DFT results

Crystal  Space group  Case  Functional  Calculated band gap [eV]
MgCd2BeSSe3  Pm  -  HSE  2.1
monoclinic B2Al2NP3  C2, monoclinic  -  HSE  0.9
orthorhombic KLi2F3  Immm, orthorhombic  -0.8% biaxial strain in the (010) plane  LDA  7.0
rhombohedral MgAl2Se4  R-3m, rhombohedral  on the lattice of MgAl2S4  HSE06+D3(BJ)  2.1
orthorhombic ordered CsPbICl1.5Br0.5  Amm2, orthorhombic  +5.4% shear strain between [100] and [001]  SG4  1.6
BaMnNiSbAs  C2221  -  r²SCAN  0.0
orthorhombic ordered Sc0.25Ga0.25Al0.5N  Cmmm, orthorhombic  at 12 GPa  HSEsol  3.4
RbLiZnSe2  I-4m2  -  HSE  2.9